First-principles data

## amorphous SiO2 with a methylated surface, used as a model of SiOCH, having 2.8 Si-CH3 and 1.4 OH per square nanometer, 3-hexyne adsorbed, 1.45 nm² cell
HSE06-D3(BJ)//r2SCAN+rVV10 results
remark: not checked against measurements; one patch of a glass that a learned potential made; the slab may have a lower form
molecular adsorption energy (negative if bound): -0.85 eV

## β-Si3N4(0001) slab carrying 6.0 OH and 6.0 NH surface groups per nm², methoxo(methyl)bis(methylcyclopentadienyl)hafnium adsorbed, 1.50 nm² cell
r2SCAN+rVV10 results
remark: not checked against measurements; the slab has a lower form
molecular adsorption energy (negative if bound): -1.11 eV

## bare Ru(0001), (diethylamino)trimethylsilane adsorbed, 1.01 nm² cell
r2SCAN+rVV10 results
molecular adsorption energy (negative if bound): -1.35 eV

## bare W(110), HfCl4 adsorbed on a full inhibitor layer of ethanethiol (bound by EtSH → C2H5S* + ½ H2; 6.1 per nm²), 1.48 nm² cell
rev-vdW-DF2//r2SCAN+rVV10 results
remark: not checked against measurements
molecular adsorption energy (negative if bound): -0.26 eV

## clean Mo(110), MoO2Cl2 adsorbed, 1.12 nm² cell
r2SCAN+rVV10 results
remark: a structure isn't fully relaxed; the adsorbed molecule has a nearly broken bond
molecular adsorption energy (negative if bound): -5.06 eV

## amorphous Al2O3 with 7.2 OH per nm², carrying the product of MoF6 → MoF5* + F* (with one of the surface's O pulled off it and onto the Mo in the product's settled form, so that the unit has no bond to the surface), H2 adsorbed, 1.11 nm² cell
rev-vdW-DF2//r2SCAN+rVV10 results
remark: not checked against measurements; one patch of a glass that a learned potential made; the precursor's own reaction is doubtful; the slab has a lower form
molecular adsorption energy (negative if bound): -0.09 eV

## bare TiN(100) slab, tetraisopropoxohafnium adsorbed, 1.78 nm² cell
optB88-vdW//r2SCAN+rVV10 results
remark: not checked against measurements
molecular adsorption energy (negative if bound): -3.85 eV